aqueous [Co(C3H4N2)(OH)(H2O)4]²⁺, octahedral, singlet, ligand bound by 1 ring N, protonated at ring N; ligand, in any protonation state: imidazole | ωB97M-V/SMD//B3LYP-D4 with no outer waters | partial charge on Co from IAO population analysis 1.45 e | intrinsic atomic orbital charge on the imidazole ligand 0.33 e | sum of IAO atomic charges over the OH ligand -0.54 e | mean IAO charge of the aqua ligands 0.19 e | q<sub>IAO</sub>(most positive H) 0.450 e